DFT results

Q: What does r²SCAN+rVV10 give for a tetragonal P4mm BaTiO3(001) ferroelectric capacitor with Cr(001) electrodes under short-circuit boundary conditions (17 cation planes thick, ending in BaO, bcc Cr strained to fit the film, abrupt single-domain model, polarity named as it started) (remark: not checked against measurements; the film lost most of its polarization as it relaxed; carriers spilled into the film in r2SCAN+rVV10, so barriers and fields reflect a pinned band edge, not the interface; rough, as the potential in the film isn't linear)?
A: The out-of-plane electric field in the film (negative when opposite to the polarization) is 0.0 MV/cm.